transition-state theory on r2SCAN+rVV10 gives bis(cyclopentadienyl)dimethylhafnium adsorbed on a full inhibitor layer of (dimethylamino)trimethylsilane (bound by SiMe3(NMe2) → SiC5H14N* + ½ H2; 2.0 per nm²) on pristine W(110) (1.48 nm² periodic slab, gas held at 10 Pa) (remark: not checked against measurements; with estimated vibrations) a log10 of the equilibrium fractional coverage by the intact molecule at 250 °C, ignoring reactions of -8.5.
ωB97M(2)//PBE0-D3(BJ) gives the gas-phase reaction SbCl3(OMe2) → SbCl3 + Me2O (remark: not checked against measurements; a ligand is only loosely held) a bond strength as the dissociation enthalpy at T = 298 K of 36.8 kJ/mol.
binary-encounter-Bethe (BEB) theory on Hartree-Fock orbitals with an ωB97M-V threshold gives gaseous AlMeEt (name: ethyl(methyl)aluminium) (remark: not checked against measurements) a total electron-impact ionization cross section Q<sub>ion</sub>(8 eV) of 0.333 Å², a total electron-impact ionization cross section Q<sub>ion</sub>(10 eV) of 0.839 Å², a total electron-impact ionization cross section Q<sub>ion</sub>(12 eV) of 1.47 Å², a total electron-impact ionization cross section Q<sub>ion</sub>(15 eV) of 2.74 Å², a total electron-impact ionization cross section Q<sub>ion</sub>(20 eV) of 5.66 Å² and a total electron-impact ionization cross section Q<sub>ion</sub>(30 eV) of 9.42 Å².
RPBE//rev-vdW-DF2 predicts that AlHBr(ads) → AlBr(ads) + H(ads) on the Mo(110) surface (remark: a bond is so stretched that an adsorbate may be little more than its pieces; the top lies below the separated reactants or products) has an activation energy from the adsorbed reactant of -0.17 eV.
r2SCAN+rVV10 gives the etch step (*O)3SiH + HF(g) + HF(g) → (*O)2SiHF + *OH + HF(g) (HF breaking the Si-O back bond, with a second HF as the proton's relay) on α-cristobalite SiO2(101) with 4.9 Si-H per nm² (lateral cell size: 1.63 nm²) a position of the slab's highest occupied electronic level after the step and loss of any gaseous product (vacuum level set to zero) of -7.96 eV, an E<sub>LUMO</sub> − E<sub>vac</sub> of the slab (after the step, any gaseous product desorbed) of -0.71 eV and an outward dipole difference per cell, μ<sub>final</sub> − μ<sub>initial</sub>, between the surfaces after and before the step, with any gaseous product desorbed of 0.03 e Å.
HSE06 gives a F-on-O substitution in anatase titanium dioxide in I4<sub>1</sub>/amd (remark: a further charge may be stable; this method missed its lab check) a most positive stable charge of 1 e and a lowest stable net charge of 0.00 e.
r2SCAN predicts that orthorhombic Pd<sub>3</sub>Ti<sub>2</sub> in Cmcm (r2SCAN-optimized geometry, lattice parameters a > b > c) has a v<sub>F</sub> (Fermi-surface average) of 3.16 ×10⁵ m/s.
RPBE//rev-vdW-DF2 gives the reaction Ti(N(CH3)2)3(Cp)* → Ti(cyclo[CCHCHCHCH])(N(CH3)2)3* + H* on Si-terminated TiSi(210) (axes b < c < a) (remark: this method puts whole depositions too far uphill) a reaction energy E<sub>rxn</sub>, non-interacting separate adsorbates of -0.08 eV.
B2GP-PLYP-D3(BJ)//ωB97X-D3(BJ) predicts that the gas-phase dissociative ionization e⁻ + FeO(OH) → FeO⁺ + OH + 2 e⁻ (remark: not checked against measurements; a ground state's spin is unsure) has an E<sub>th</sub> (thermochemical, 0 K) of 12.31 eV.
r2SCAN + Boltzmann transport predicts that θ-CuGa2 in P4/mmm (remark: this method missed its lab check) has a phonon-limited electrical resistivity along a at 373 K of 8.20 micro-ohm cm, an electrical resistivity due to phonon scattering at 373 K, current along c of 12.0 micro-ohm cm and a phonon-limited electrical resistivity at 373 K, averaged over directions of 9.16 micro-ohm cm.
LAK predicts that orthorhombic InNi<sub>2</sub>Y<sub>2</sub> in Cmmm (relaxed using the r2SCAN functional, c the shortest axis and b the longest) has a ρλ along the a axis at constant λ of 10.2 ×10⁻¹⁶ Ω m², a ρ₀λ product along b (constant mean free path approximation) of 33.5 ×10⁻¹⁶ Ω m², a resistivity–mean free path product for transport along c, constant-λ approximation of 12.4 ×10⁻¹⁶ Ω m² and a product of bulk resistivity and electron mean free path ρ<sub>0λ</sub> (constant λ, conductivity averaged over directions) of 14.4 ×10⁻¹⁶ Ω m².
transition-state theory on RPBE predicts that Cu_1 on Co(10-10) (remark: the same calculation in r2SCAN+rVV10 missed its lab check on barriers) has a Γ<sub>hop</sub> per path in the easiest direction at 25 °C of 5.3e+10 s⁻¹ and a Γ<sub>hop</sub> per path in the easiest direction at 100 °C of 1.2e+11 s⁻¹.